r²SCAN run on an O vacancy near the interface of nitrided SiO2 on the polar faces of 4H-SiC, 0.4 Å into the amorphous SiO2 from interface 1, the Si face, (0001), of 4H-SiC against nitrided SiO2, total charge 0, reaction: Si-Si + NH3 → Si-NH2 + H-Si (remark: one path at one site in one model; an end point may not be fully relaxed; may include a change elsewhere in the stack; the path dips below its start; not checked against measurements) finished: forward barrier = 0.65 eV, reaction energy (final less initial state) = -0.71 eV
r²SCAN run on In-Ga-O in the amorphous phase (In:Ga at. ratio 1:2), O atom (bonded to 3 Ga; to 4 Ga without the defect; 3.40 Å from the defect) at interstitial H (charge -1; as H on metal; nearest metals In at 1.7 Å, In at 2.3 Å, Ga at 3.0 Å, In at 3.1 Å and Ga at 3.1 Å) (remark: such values missed their lab check; a learned potential made the glass; usually not the lowest form at this charge) finished: quadrupole coupling C_Q of ¹⁷O = 3.24 MHz, field-gradient asymmetry η = 0.31